According to B3LYP-D4/C-PCM with 12 explicit outer waters, [FeCl(OH)(H2O)4] in water (quintet complex with an octahedral structure) has a mean bond length from Fe to Cl of 2.551 Å, a mean bond length from Fe to hydroxide of 2.011 Å, a mean bond length from Fe to water of 2.230 Å, a number of hydrogen bonds donated to the outer waters of 9 and a number of hydrogen bonds accepted from the outer waters of 7.